{"formula": "adsorbed HBr on alpha-quartz SiO2(0001), 9.7 geminal SiOH/nm²", "case": "coverage 0.70 per nm², intact", "xc": "r²SCAN+rVV10", "deformation energy of the surface [eV]": 0.03, "deformation energy of the adsorbate [eV]": 0.00, "interaction energy of the deformed adsorbate and surface [eV]": -0.31, "nonlocal dispersion term of the adsorption energy [eV]": -0.12, "zero-point energy change on adsorption [eV]": 0.04, "highest harmonic wavenumber of the adsorbate [cm-1]": 2496}
{"formula": "CoCp(CO)2 adsorbed on AlN(0001), with NH2 on three in four of the top Al atoms and NH3 on the rest", "case": "coverage 1.00 per nm², intact", "xc": "HSE06-D3//r²SCAN+rVV10", "remark": "not checked against measurements; the slab has an unscreened polarization field", "adsorption energy (negative if bound) [eV]": -0.60}
{"formula": "reaction dmap* → CH3N(CH3)CH2C(CH3)O* + H* on Ni(111)", "case": "dmap: 1-dimethylamino-2-propoxide", "xc": "rev-vdW-DF2", "C-H distance in the transition state (breaking bond) [Å]": 1.50, "magnitude of the transition state's imaginary frequency (rigid slab) [cm-1]": 859, "net Bader charge on the adsorbate in the transition state [e]": -0.49, "zero-point correction to the forward barrier [eV]": -0.19}
{"formula": "amorphous In-Ga-Zn oxide (In:Ga:Zn = 3:1:1)", "case": "In atom (neighbours O at 1.97, 2.04, 2.09 and 2.10 Å; nearest metal In at 3.06 Å; 2.56 Å from the defect) at an O vacancy (charge +1; the missing O was bonded to 4 In; nearest metals In at 2.1 Å, In at 2.2 Å, In at 2.6 Å, In at 2.6 Å and In at 3.7 Å)", "xc": "LAK on r²SCAN geometries", "remark": "a learned potential made the glass; it may ionize in a larger cell; this form is never the stable one in HSE06", "net s spin on the atom (in its PAW sphere) [electrons]": 0.003, "net p spin on the atom (in its PAW sphere) [electrons]": -0.002, "net d spin on the atom (in its PAW sphere) [electrons]": 0.000}
{"formula": "4H-SiC", "sg": "P63mc", "case": "P on Si's site, 4H polytype, quasi-cubic (k) Si site, charge +1, no free-carrier scattering, 1e20 defects/cm³, averaged over directions", "xc": "HSE06 (partly with r²SCAN force constants) + T-matrix and Boltzmann transport", "remark": "the same calculation in r2SCAN missed its lab check on dopants that give free carriers; the defect's scattering is probably a little low", "reduction of the lattice thermal conductivity at 300 K [%]": 4.1, "added thermal resistivity at 300 K [m K/kW]": 0.091}
{"formula": "dititanium nitride (Ti2N)", "sg": "P4_2/mnm", "case": "Li interstitial", "xc": "r2SCAN", "magnetic moment of Li [μB]": 0.0, "relaxation volume [Å³]": 6.9, "shortest Li-Ti distance [Å]": 2.13, "shortest Li-N distance [Å]": 2.13}
{"formula": "P substituting for Al at the coincidence interface of Al3Sc(111) with Ta-terminated WC-type TaN(0001)", "case": "one solute atom per 0.87 nm², matched at 1:4 surface cells, rotated by 0°, TaN strained by -1.6% and -1.6%", "xc": "PBEsol", "remark": "the same calculation in r2SCAN missed its lab check; an idealized interface, with no sites tried inside the TaN; the conductor would break within itself first", "Rice-Wang change in the work of separation per solute atom (negative if embrittling) (solute on the Al3Sc fracture surface) [eV]": -0.70}
{"formula": "product complex of the vapor-phase ligand redistribution MoO2F2 + AlH3 → MoH(O)2F + AlH2F", "case": "singlet", "xc": "r²SCAN-D4//ωB97X-D3(BJ)", "remark": "not checked against measurements", "enthalpy at 298 K relative to the separated reactants [kJ/mol]": -212.4}
{"formula": "anatase TiO2 co-doped with 1 Er and 1 Ta on Ti sites per 8 formula units", "case": "lowest arrangement found, stress-free, space group P1, the ideal anatase cell's axes a ≤ b, single domain at 0 K and fixed strain", "xc": "r²SCAN+rVV10 with PBEsol's Born charges and ε∞", "remark": "this method missed its lab check; the cell is polar, so this may be a frozen ferroelectric's response", "mean static permittivity": 49.3, "static permittivity along a": 54.9, "static permittivity along b": 70.1, "static permittivity along c": 22.9}
{"formula": "unsupported (111) nanosheet comprising 5 cationic layers of orthorhombic Pca21-HfO2", "case": "polar axis c, with 2 × (O replaced by NH) on each face per 45 Å² cell", "xc": "r²SCAN+rVV10", "remark": "not checked against measurements", "mean bond length of O bound to 4 cations (at the polarization's negative face) [Å]": 2.17, "mean Bader charge of O bound to 4 cations (at the polarization's negative face) [e]": -1.33}
{"formula": "gaseous V(OiPr)3", "case": "name: triisopropoxovanadium", "xc": "ωB97M-V//ωB97X-D3(BJ)", "V 3d share of the extra electron's orbital in the relaxed anion [%]": 82, "V 4s share of the extra electron's orbital in the relaxed anion [%]": 11, "O 2p share of the extra electron's orbital in the relaxed anion [%]": 4, "root-mean-square radius of the extra electron's orbital in the relaxed anion [Å]": 1.3}
{"formula": "hexagonal boron nitride", "case": "K interstitial", "xc": "HSE06", "remark": "a lower state may be missing; this method missed its lab check on levels", "zero phonon line (hole capture at charge 0) [eV]": 5.08, "relaxation energy (hole capture at charge 0) [eV]": 0.51, "mean phonon energy (hole capture at charge 0) [meV]": 90, "classical barrier to nonradiative capture (hole capture at charge 0) [eV]": 10.34, "emission peak if radiative (hole capture at charge 0) [eV]": 4.57, "emission width at 300 K (hole capture at charge 0) [eV]": 0.52}
{"formula": "parkerite-type Ni3Bi2Se2", "case": "r2SCAN structure, axes c < b < a", "xc": "LAK + Boltzmann transport with a constant mean free path", "remark": "the same calculation in r2SCAN missed its lab check", "apparent carrier density from the size of the mean Hall coefficient at 295 K [×10²² cm⁻³]": 3.00, "Hall mobility at 295 K per nm of mean free path [cm²/(V s)]": 0.914}
{"formula": "B-substituted Al0.75Sc0.25N in the layered hexagonal phase, kept flat, with B at 8.33% cation-site occupancy", "case": "stress-free, one quasi-random Al32Sc12B4N48 cell", "xc": "HSE06 on r²SCAN+rVV10 geometries", "remark": "not checked against measurements", "energy relative to the wurtzite phase [meV per formula unit]": 156.3}
{"formula": "clean (-111)-oriented monoclinic ZrO2 surface", "case": "Cl atom (bonded to Hf, and to 2 Zr of the surface) of intact adsorbed HfCl4, coverage 0.75 per nm²", "xc": "PBEsol ΔSCF on r²SCAN+rVV10 geometries", "remark": "not checked against measurements; partly dissociated, with a bond stretched by over 18%", "core-level Cl 2p3/2 binding-energy shift (relative to Cl bonded to Hf in gaseous HfCl4) [eV]": -2.48}
{"formula": "gas-phase reaction InCp + HF → InF + CpH", "xc": "ωB97M(2)//PBE0-D3(BJ)", "remark": "not checked against measurements; the barrier from the reactants' complex may be much higher", "activation enthalpy at 298 K (one step, from separated reactants) [kJ/mol]": 31.8}
{"formula": "isolated Ru adatom on 1 ML pseudomorphic Ag/Ru(0001)", "xc": "transition-state theory on RPBE with r²SCAN+rVV10's prefactor", "remark": "not checked against measurements; the search for paths was incomplete; a saddle lies slightly off the traced path; the added element's arrangement is assumed; only a scale, as the barrier is under 3 kT", "rate per path of hopping in the easiest direction (25 °C) [s⁻¹]": 1.1e+11, "rate per path of hopping in the easiest direction (100 °C) [s⁻¹]": 1.8e+11, "rate per path of hopping in the easiest direction (250 °C) [s⁻¹]": 3.4e+11, "rate per path of hopping in the easiest direction (400 °C) [s⁻¹]": 4.7e+11}
{"formula": "Si(CH3)3Cl(ads) on clean Ta(110)", "case": "coverage 0.81 per nm², intact", "xc": "r²SCAN+rVV10", "remark": "at best metastable, as a reacted form is lower in r2SCAN+rVV10", "shortest bond from adsorbate Cl to surface Ta [Å]": 2.66, "largest change in Si-Cl bond length on adsorption [Å]": 0.168, "largest change in Si-C bond length on adsorption [Å]": -0.018}
{"formula": "amorphous mixed oxide of indium, gallium and zinc in the atomic proportions 5:1:6", "case": "In atom (neighbours O at 2.05, 2.14, 2.26 and 2.33 Å; nearest metal Zn at 2.76 Å; 2.83 Å from the defect) with the most spin in its sphere at an O vacancy holding one H (charge 0; as H on metal; the missing O was bonded to 3 In and 1 Zn; nearest metals Zn at 1.9 Å, In at 2.5 Å, Zn at 2.6 Å, In at 2.6 Å and In at 2.8 Å)", "xc": "HSE06 on r²SCAN geometries", "remark": "not checked against measurements; a learned potential made the glass; the structure isn't a minimum in HSE06; it may ionize in a larger cell; this method's Ga and In couplings were 30 to 70% too small in two measured radicals; the isotropic part lacks core polarization; this form is never the stable one in HSE06", "isotropic ¹¹⁵In hyperfine coupling [MHz]": 3409, "principal ¹¹⁵In hyperfine value (smallest in size) [MHz]": 3356, "principal ¹¹⁵In hyperfine value (middle in size) [MHz]": 3359, "principal ¹¹⁵In hyperfine value (largest in size) [MHz]": 3511}
{"formula": "decomposition of chemisorbed or physisorbed AlH3 to surface-bound AlH2 and H on Al/Rh-terminated RhAl(110)", "xc": "harmonic transition-state theory on optB88-vdW//rev-vdW-DF2", "remark": "the same calculation in rev-vdW-DF2 missed its lab check on barriers", "log10 of the forward rate constant in s⁻¹ (200 °C)": 12.8, "log10 of the forward rate constant in s⁻¹ (300 °C)": 12.9, "log10 of the forward rate constant in s⁻¹ (400 °C)": 12.9, "log10 of the backward rate constant in s⁻¹ (300 °C, per site at unit coverages)": 12.2, "log10 of the reaction probability per collision from the gas (300 °C)": 0.0}
{"formula": "amorphous mixed oxide of indium, gallium and zinc in the atomic proportions 3:1:2", "case": "In atom (bonded to 5 O at 2.12 to 2.18 Å), defect-free, quenched sample 7", "xc": "r²SCAN with semicore states", "remark": "such values missed their lab check, which had only other elements; a learned potential made the glass", "quadrupole coupling C_Q of ¹¹⁵In [MHz]": 196}
{"formula": "Si–Si bond scission in SiH2(OH)-Si(SiH3)(GeH3)2 (SiGe cluster model) by aqueous F⁻", "case": "3 further explicit waters, etchant at 1 mol/L, associative path", "xc": "PBE0-D3(BJ)/SMD//B3LYP-D4", "remark": "this method missed its lab check; the change with temperature is unreliable", "log10 of the Eyring rate per bond in s⁻¹ (80 °C, 1 mol/L of etchant)": 3.2}
{"formula": "the gas-phase dissociative electron attachment e⁻ + IrCp(CO)(CNMe) → Ir(CO)(CNMe) + Cp⁻", "case": "CNMe: methyl isocyanide", "xc": "r²SCAN-D4//ωB97X-D3(BJ)", "remark": "not checked against measurements", "thermochemical threshold energy at 0 K [eV]": 2.10}
{"formula": "tungsten (W)", "sg": "Im-3m", "case": "Te_W at the unstable stacking fault along the 1/2[11-1] slip path on (112)", "xc": "r2SCAN", "Bader charge of Te (on the site nearest the fault plane) [e]": -0.57, "distance from Te to its nearest atom (on the site nearest the fault plane) [Å]": 2.761, "Bader charge of Te (far from the fault) [e]": -0.56, "distance from Te to its nearest atom (far from the fault) [Å]": 2.796, "relaxation volume (far from the fault) [Å³]": 3.4}
{"formula": "elementary reaction Ru(CH3C(CH2)CH3)Cl3* → RuCl3* + CH3C(CH2)CH3* on the Al termination of RuAl(100)", "xc": "r²SCAN+rVV10//rev-vdW-DF2", "remark": "the same calculation in rev-vdW-DF2 missed its lab check; only an estimate, as no saddle converged", "activation barrier from the adsorbed reactant [eV]": 1.32}
{"formula": "amorphous mixed oxide of indium, gallium and zinc in the atomic proportions 10:1:1", "case": "O atom (bonded to 4 In; 3.79 Å from the defect) at an O vacancy holding one H (charge +1; as H on metal; the missing O was bonded to 3 In; nearest metals In at 2.0 Å, In at 2.3 Å, In at 2.4 Å, In at 3.1 Å and In at 3.6 Å)", "xc": "r2SCAN", "remark": "not checked against measurements; a learned potential made the glass; without the cell's charged background, about 0.2 eV higher per unit of positive charge; with the core hole its sign may differ", "initial-state O 1s binding-energy shift (relative to its element's mean in the defect-free film) [eV]": 0.08, "initial-state O 1s binding-energy shift (relative to the same atom without the defect) [eV]": 0.03}
{"formula": "Pt (111), bare", "case": "reaction pyridine → C5H4N* + H* (by C-H scission), 1.07 nm² cell", "xc": "rev-vdW-DF2//r²SCAN+rVV10", "remark": "not checked against measurements; its electronic state is in doubt", "reaction energy (from the separated reactants to the adsorbed products) [eV]": -1.65}
{"formula": "amorphous InGaZnO4 of low density (5.24 g/cm³)", "case": "O atom (neighbours Ga at 1.84 Å (which has 4 O), Ga at 1.93 Å (5 O), In at 2.11 Å (5 O); 2.54 Å from the defect) at an O vacancy holding one H (charge +1; as H on metal; the missing O was bonded to 1 In, 1 Ga and 1 Zn; nearest metals Zn at 1.9 Å, In at 2.2 Å, Zn at 2.7 Å, Ga at 2.9 Å and In at 3.2 Å)", "xc": "r²SCAN ΔSCF", "remark": "not checked against measurements; a learned potential made the glass; without the cell's charged background, about 0.2 eV higher per unit of positive charge", "core-level O 1s binding-energy shift (relative to its element's mean in the defect-free film) [eV]": 0.73}
{"formula": "the reaction Mo(N(CH3)2)(NH2)* → Mo(NH2)* + N(CH3)2* on Mo/N-terminated β-Mo2N(001)", "xc": "harmonic transition-state theory on rev-vdW-DF2", "remark": "this method missed its lab check on barriers; the saddle has no imaginary mode on a rigid slab; an earlier saddle may be higher", "log10 of the forward rate constant in s⁻¹ (200 °C)": 0.5, "log10 of the forward rate constant in s⁻¹ (300 °C)": 2.6, "log10 of the forward rate constant in s⁻¹ (400 °C)": 4.2, "log10 of the backward rate constant in s⁻¹ (300 °C, per site at unit coverages)": 11.0}
{"formula": "interstitial-type H defect near the boundary of non-crystalline Al2O3 on non-crystalline In3GaZn2O8", "case": "2.5 Å into the amorphous In3GaZn2O8 from interface 1, bonded to 1 O at charge +1, bonded to 1 O at charge -1", "xc": "HISS", "remark": "one site in one model; shallow levels aren't counted", "stable charge across the gap of amorphous In3GaZn2O8 [e]": 1}
{"formula": "non-crystalline Al2O3 carrying 7.2 OH per nm² of surface", "case": "surface O atom (bonded to H and Al, and to Si of the adsorbate; 0.1 Å below the adsorbate-free surface's top heavy atom) beside intact adsorbed SiCl2, coverage 0.90 per nm²", "xc": "PBEsol ΔSCF on r²SCAN+rVV10 geometries", "remark": "its lab check passed, but had no case like this; one small patch, and a learned potential made the glass; the surface is metastable, as it has a lower form; at best metastable, as a reacted form is lower; a bond of the surface opens", "core-level O 1s binding energy (from the vacuum level of the adsorbate-free surface, calibrated to one measured line) [eV]": 538.23, "core-level O 1s binding-energy shift (relative to the substrate's own line) [eV]": 2.19}
{"formula": "defect complex of an oxygen vacancy and an added hydrogen atom near the a-Al2O3/a-InGa3Zn2O8 heterointerface", "case": "0.8 Å into the amorphous InGa3Zn2O8 from interface 2", "xc": "TASK", "remark": "one site in one model; shallow levels aren't counted; the passivant doesn't stay bonded at the defect; includes a wider rearrangement of the stack", "stable charge with the Fermi level at the VBM of amorphous InGa3Zn2O8 [e]": 3, "stable charge with the Fermi level at the CBM of amorphous InGa3Zn2O8 [e]": 1}